{"compound": "monoclinic Cd2Se3TeZn2", "space_group": "C2, monoclinic", "system": "ε_biax = +1% in the (001) plane, all other strains zero", "method": "mBEEF", "me* [mₑ]": 0.11}
{"compound": "tetragonal Cr2Pd9Ti", "space_group": "P4/mmm, tetragonal", "method": "r2SCAN", "bulk elastic modulus [GPa]": 172}
{"compound": "trigonal AlCsO8Se2", "space_group": "P-3m1, trigonal", "system": "at 8 gigapascals", "method": "GLLB-SC", "me* [mₑ]": 0.58}
{"compound": "tetragonal O6PbSn2Sr", "space_group": "P4/nbm, tetragonal", "method": "HSE06", "computed bandgap energy [eV]": 3.0}
{"compound": "orthorhombic CrK2Se2", "space_group": "Ibam, orthorhombic", "method": "PBEsol+DMFT", "remark": "not the ground state", "largest paramagnetic-state d-shell local moment at long times [μB]": 3.947, "largest instantaneous d-shell magnetic moment [μB]": 4.072}
{"compound": "tetragonal CSi13", "space_group": "I-4m2, tetragonal", "method": "PET-OMat-S (machine-learned potential)", "remark": "without LO-TO splitting", "highest optical phonon frequency at Γ [1/cm]": 569}
{"compound": "monoclinic CdMg2Te4Zn", "space_group": "C2, monoclinic", "method": "PBEsol+D3", "me* [mₑ]": 0.13}
{"compound": "monoclinic N", "space_group": "C2/c, monoclinic", "system": "at 2 gigapascals", "method": "rev-vdW-DF2", "remark": "doubtful", "me* [mₑ]": 1.75}